Computed values

Task: estimate the r2SCAN with hybrid band edges result for amorphous Si2Ta2O9 on GaN (remark: a learned potential made the glass; this method failed a lab check: barrier for electrons).
Answer: conduction-edge offset (barrier for electrons) 1.87 eV

Q: What does r2SCAN+rVV10 give for the rhombohedral Ti$_8$C$_5$(01$\bar{1}$2)/cubic PbS(100) interface?
A: The shortest nearest-neighbour distance across the interface is 2.37 angstrom and the interface dipole potential is 0.339 eV.

Q: What does r2SCAN meta-GGA give for TaAl (R$\bar{3}$m)?
A: The magnetic moment is 0.00 μB per atom.

Q: What does a fit to the RPA's screening (on r2SCAN's bands) give for WTe$_3$O$_{12}$ (R$\bar{3}$)?
A: The screening parameter is 1.37 Å⁻¹.

Task: estimate the r2SCAN meta-GGA result for Ti$_{10}$Sn$_2$N$_5$ (I4/mmm).
Answer: crystallographic density D$_x$ 5.83 g/cm3, signed distance to the hull of all other phases (positive above) 50 meV/atom, E$_{coh}$ 5.86 eV per atom and Fermi-level density of states 0.62 per eV per atom

Task: estimate the HSE06 with r2SCAN's spin-orbit shift result for a PbI$_2$/Sb$_2$Te$_3$ heterobilayer.
Answer: theoretical E$_g$(Sb$_2$Te$_3$) 0.718 eV and theoretical E$_g$(PbI$_2$) 2.54 eV

Task: estimate the r2SCAN+rVV10 result for the SiO$_2$(001) [I$\bar{4}$2d]/ferroelectric orthorhombic ZrO$_2$(100) interface, coincidence cell 3.
Answer: interface separation energy 3.11 J m-2, shortest nearest-neighbour distance across the interface 1.64 angstrom and interface dipole potential 0.974 eV

Q: What does r2SCAN meta-GGA give for Ti2Ni8IrPtAl4 (Cmm2)?
A: The magnetic moment is 0.00 μB per atom.

Q: What does r2SCAN+rVV10 with HSE06 band edges give for cubic SrCl$_2$(111) on top of antifluorite Li$_2$O(111)?
A: The barrier height for holes going from SrCl$_2$ to Li$_2$O is -2.74 eV and the barrier height for electrons going from Li$_2$O to SrCl$_2$ is -2.76 eV.

Task: estimate the r2SCAN+rVV10 with HSE06 band edges result for cubic ZnS(110) contacted by cubic LaRu$_2$(110) (remark: this method failed a lab check: a barrier's change between two metals on one substrate).
Answer: φ$_{Bn}$ 1.45 eV and φ$_{Bp}$ 1.96 eV

Task: estimate the r2SCAN+rVV10 with HSE06 band edges result for cubic KCl(100) on top of antiperovskite Sr$_3$BiN(110).
Answer: barrier height for holes going from KCl to Sr$_3$BiN -5.54 eV and barrier height for electrons going from Sr$_3$BiN to KCl 0.327 eV

Task: estimate the r2SCAN+rVV10 result for the rutile RuO$_2$(110)/tetragonal PbTiO$_3$(100) interface.
Answer: shortest nearest-neighbour distance across the interface 1.85 angstrom and interface dipole potential 0.628 eV

Q: What does r2SCAN meta-GGA give for V$_3$WB$_2$ (Amm2)?
A: The crystallographic density D$_x$ is 9.11 g/cm3, the signed distance to the hull of all other phases (positive above) is 62 meV/atom, the E$_{coh}$ is 6.33 eV per atom and the Fermi-level density of states is 0.42 per eV per atom.

Task: estimate the r2SCAN+rVV10 with HSE06 band edges result for I4/mmm Gd2BiO2(001) on Fm-3m BaO(100) (remark: this method failed a lab check: a barrier's change between two metals on one substrate; 4f levels left out).
Answer: φ$_{Bn}$ -0.0639 eV and φ$_{Bp}$ 3.29 eV

Q: What does r2SCAN+rVV10 with HSE06 band edges give for a MoSeS/WS$_2$ heterobilayer (remark: this method failed a lab check: barrier for holes)?
A: The barrier height for holes going from WS$_2$ to MoSeS is 0.447 eV.

Task: estimate the r2SCAN meta-GGA result for the (113) surface of HfNi4Be2Si2 (P4/mmm) (no spin).
Answer: electron work function 4.68 eV

Q: What does r2SCAN+rVV10 with HSE06 band edges give for hexagonal AlN(10$\bar{1}$0) contacted by tetragonal TaP(101) (remark: this method failed a lab check: a barrier's change between two metals on one substrate)?
A: The φ$_{Bn}$ is 2.34 eV and the φ$_{Bp}$ is 3.30 eV.

Task: estimate the r2SCAN+rVV10 with HSE06 band edges result for C2/c Y2MoO6(010) on P21/c La2Si2O7(011).
Answer: barrier height for holes going from Y$_2$MoO$_6$ to La$_2$Si$_2$O$_7$ 0.325 eV and barrier height for electrons going from La$_2$Si$_2$O$_7$ to Y$_2$MoO$_6$ -3.29 eV

Task: estimate the r2SCAN+rVV10 result for the rutile IrO$_2$(100)/β′-NbRu(101) interface.
Answer: interface separation energy 4.89 J m-2, shortest nearest-neighbour distance across the interface 2.07 angstrom and ΔΦ (IrO$_2$ relative to NbRu) 1.52 eV

Task: estimate the r2SCAN+rVV10 result for the LaOI homobilayer (remark: this method failed a lab check: normal stiffness).
Answer: normal stiffness 29.6 GPa/nm

Q: What does r2SCAN+rVV10 give for the cementite-type Cr$_3$C(001)/cubic CaO(100) interface (remark: this method failed a lab check: work of separation)?
A: The interface separation energy is 1.27 J m-2.

Task: estimate the r2SCAN+rVV10 result for Fm-3m Ir(110) on P4/mmm MnIr(110), fit 3.
Answer: interface separation energy 5.10 J m-2, shortest nearest-neighbour distance across the interface 2.28 angstrom and ΔΦ (Ir relative to MnIr) 0.228 eV

Task: estimate the r2SCAN+rVV10 result for Im-3m Nb(110) on Fm-3m MgO(100), fit 2 (remark: this method failed a lab check: work of separation).
Answer: interface separation energy 0.758 J m-2

Task: estimate the r2SCAN+rVV10 with HSE06 band edges result for Fm-3m KF(100) on Fm-3m NaCl(100).
Answer: barrier height for holes going from KF to NaCl -0.995 eV and barrier height for electrons going from NaCl to KF 0.719 eV

Q: What does r2SCAN+rVV10 give for the hexagonal AlN(10$\bar{1}$0)/trigonal SrMg$_2$Bi$_2$(10$\bar{1}$1) interface?
A: The interface separation energy is 1.49 J m-2, the shortest nearest-neighbour distance across the interface is 2.07 angstrom and the interface dipole potential is 0.538 eV.

Task: estimate the r2SCAN+rVV10 result for a WTeS/WSe$_2$ heterobilayer.
Answer: binding energy between the layers 17.7 meV/Å^2, d$_{int}$ 3.45 angstrom and interface dipole energy 0.0625 eV

Q: What does r2SCAN+rVV10 with HSE06 band edges give for tetragonal SrWO$_4$(001) on top of chalcopyrite CaGeN$_2$(001)?
A: The barrier height for holes going from SrWO$_4$ to CaGeN$_2$ is -3.07 eV and the barrier height for electrons going from CaGeN$_2$ to SrWO$_4$ is -1.13 eV.

Q: What does r2SCAN+rVV10 with HSE06 band edges give for Fm-3m ScB12(100) on Fm-3m SrO(100) (remark: this method failed a lab check: a barrier's change between two metals on one substrate)?
A: The φ$_{Bn}$ is 0.676 eV and the φ$_{Bp}$ is 4.10 eV.

Q: What does r2SCAN+rVV10 with HSE06 band edges give for cubic AgCl(100) on top of cubic NaCl(100)?
A: The barrier height for holes going from AgCl to NaCl is 1.95 eV and the barrier height for electrons going from NaCl to AgCl is -2.38 eV.

Task: estimate the r2SCAN+rVV10 result for the half-Heusler LiZnN(110)/cubic antiperovskite Ca$_3$PN(110) interface.
Answer: interface separation energy 1.48 J m-2, shortest nearest-neighbour distance across the interface 1.86 angstrom and interface dipole potential 2.64 eV

Task: estimate the r2SCAN+rVV10 result for Cmcm YSi(111) on Fm-3m NaCl(100).
Answer: shortest nearest-neighbour distance across the interface 2.85 angstrom and interface dipole potential 0.885 eV

Task: estimate the r2SCAN+rVV10 result for the tetragonal BiOBr(001)/hexagonal WS$_2$(0001) interface.
Answer: interface separation energy 0.267 J m-2, shortest nearest-neighbour distance across the interface 3.56 angstrom and interface dipole potential 0.00674 eV